Computed values

r2SCAN run on NiPt5Bi [P4/mmm, no. 123] finished: ⟨q_Bader⟩(Ni) = 0.60 e, ⟨q_Bader⟩(Pt) = -0.28 e, ⟨q_Bader⟩(Bi) = 0.81 e
r2SCAN+rVV10 run on Fr4OsO4 [I4/m, no. 87] finished: ⟨q_Bader⟩(Fr) = 0.82 e, ⟨q_Bader⟩(Os) = 1.54 e, ⟨q_Bader⟩(O) = -1.21 e
r2SCAN run on Mg2Hg2RuO6 [C2/m, no. 12] finished: ⟨q_Bader⟩(Mg) = 1.76 e, ⟨q_Bader⟩(Hg) = 0.91 e, ⟨q_Bader⟩(Ru) = 1.83 e, ⟨q_Bader⟩(O) = -1.19 e
r2SCAN run on Ca6Ir7Al16 [Fm-3m, no. 225] finished: ⟨q_Bader⟩(Ca) = 1.29 e, ⟨q_Bader⟩(Ir) = -4.53 e, ⟨q_Bader⟩(Al) = 1.56 e
r2SCAN run on Sr2ZnPN [P2_1/m, no. 11] finished: ⟨q_Bader⟩(Sr) = 1.44 e, ⟨q_Bader⟩(Zn) = 0.47 e, ⟨q_Bader⟩(P) = -1.54 e, ⟨q_Bader⟩(N) = -1.81 e
r2SCAN run on V12Rh3Ir [Pmmm, no. 47] finished: ⟨q_Bader⟩(V) = 0.71 e, ⟨q_Bader⟩(Rh) = -2.02 e, ⟨q_Bader⟩(Ir) = -2.44 e
r2SCAN+rVV10 run on CsLiSnTe2 [C2/m, no. 12] finished: ⟨q_Bader⟩(Cs) = 0.77 e, ⟨q_Bader⟩(Li) = 0.87 e, ⟨q_Bader⟩(Sn) = 0.55 e, ⟨q_Bader⟩(Te) = -1.10 e
r2SCAN+U run on InGeWO6 [P4_2nm, no. 102] finished: ⟨q_Bader⟩(In) = 2.04 e, ⟨q_Bader⟩(Ge) = 2.55 e, ⟨q_Bader⟩(W) = 2.92 e, ⟨q_Bader⟩(O) = -1.25 e
r2SCAN+rVV10 run on C10H10N2O2 [P21/c] finished: ⟨q_Bader⟩(C) = 0.31 e, ⟨q_Bader⟩(H) = 0.20 e, ⟨q_Bader⟩(O) = -1.24 e, ⟨q_Bader⟩(N) = -1.30 e
r2SCAN run on GdYO3 [Pnma, no. 62] finished: ⟨q_Bader⟩(Gd) = 2.11 e, ⟨q_Bader⟩(Y) = 2.20 e, ⟨q_Bader⟩(O) = -1.44 e
r2SCAN+U+rVV10 run on CsCu2PtCl8 [R-3, no. 148] finished: ⟨q_Bader⟩(Cs) = 0.88 e, ⟨q_Bader⟩(Cu) = 0.84 e, ⟨q_Bader⟩(Pt) = 1.05 e, ⟨q_Bader⟩(Cl) = -0.45 e
r2SCAN+rVV10 run on Ba4Rh2AgZn [P-6m2, no. 187] finished: ⟨q_Bader⟩(Ba) = 0.83 e, ⟨q_Bader⟩(Rh) = -1.20 e, ⟨q_Bader⟩(Ag) = -0.62 e, ⟨q_Bader⟩(Zn) = -0.28 e
r2SCAN+rVV10 run on DyAg(C2O4)(SO4)·H2O [C2/m, no. 12] finished: ⟨q_Bader⟩(Ag) = 0.71 e, ⟨q_Bader⟩(Dy) = 2.34 e, ⟨q_Bader⟩(H) = 0.65 e, ⟨q_Bader⟩(C) = 1.76 e, ⟨q_Bader⟩(S) = 4.11 e, ⟨q_Bader⟩(O) = -1.33 e
r2SCAN run on NdIr4B4 [P4_2/n, no. 86] finished: ⟨q_Bader⟩(Nd) = 1.76 e, ⟨q_Bader⟩(Ir) = -0.59 e, ⟨q_Bader⟩(B) = 0.15 e
r2SCAN run on Sc3MnNi8 [R3m] finished: ⟨q_Bader⟩(Sc) = 1.53 e, ⟨q_Bader⟩(Mn) = 0.52 e, ⟨q_Bader⟩(Ni) = -0.64 e
r2SCAN run on Pd4Cu3Au2 [C2/m, no. 12] finished: ⟨q_Bader⟩(Pd) = -0.10 e, ⟨q_Bader⟩(Cu) = 0.32 e, ⟨q_Bader⟩(Au) = -0.28 e
r2SCAN+rVV10 run on BaAg2HfS4 [I222] finished: ⟨q_Bader⟩(Ag) = 0.36 e, ⟨q_Bader⟩(Ba) = 1.54 e, ⟨q_Bader⟩(Hf) = 2.13 e, ⟨q_Bader⟩(S) = -1.10 e
r2SCAN run on FePt2Ag [R-3m] finished: ⟨q_Bader⟩(Fe) = 0.71 e, ⟨q_Bader⟩(Pt) = -0.43 e, ⟨q_Bader⟩(Ag) = 0.15 e
r2SCAN run on AgRu2(P2O7)2 [P-1] finished: ⟨q_Bader⟩(Ag) = 0.77 e, ⟨q_Bader⟩(Ru) = 1.90 e, ⟨q_Bader⟩(P) = 3.88 e, ⟨q_Bader⟩(O) = -1.43 e
r2SCAN+U run on Mg7NiSi4O16 [P-1] finished: ⟨q_Bader⟩(Mg) = 1.77 e, ⟨q_Bader⟩(Ni) = 1.32 e, ⟨q_Bader⟩(Si) = 3.30 e, ⟨q_Bader⟩(O) = -1.68 e
r2SCAN run on Ba2Pd2Zn15 [R-3m, no. 166] finished: ⟨q_Bader⟩(Ba) = 1.14 e, ⟨q_Bader⟩(Pd) = -0.57 e, ⟨q_Bader⟩(Zn) = -0.08 e
r2SCAN run on Y6P5F [C2/m, no. 12] finished: ⟨q_Bader⟩(Y) = 1.81 e, ⟨q_Bader⟩(P) = -1.98 e, ⟨q_Bader⟩(F) = -0.93 e
r2SCAN run on Ba8RhAu2In [P2/m, no. 10] finished: ⟨q_Bader⟩(Ba) = 0.93 e, ⟨q_Bader⟩(Rh) = -2.01 e, ⟨q_Bader⟩(Au) = -1.68 e, ⟨q_Bader⟩(In) = -2.05 e
r2SCAN+rVV10 run on Au2S [P4/nmm] finished: ⟨q_Bader⟩(Au) = 0.17 e, ⟨q_Bader⟩(S) = -0.33 e